Calculated properties

[PBEsol] (101)-oriented alpha-cristobalite SiO2 with 4.9 Q3 Si-OH surface sites per nm², band of the O-H stretch of weakly hydrogen-bonded OH bonded to Hf and Si (one mode per cell) at the reacting site after the step Al-O-H* + HfCl4 → Al-O-HfCl3* + HCl (earlier: AlMe3 monomer binds at O-H and loses Me as CH4, then H2O replaces the grafted group's Me with OH, releasing CH4 (twice)), computational cell 1.6 nm² in area (remark: not checked against measurements; the product may have lower forms): absolute IR intensity A per cell (E-field perpendicular to the surface) = 0.7 km/mol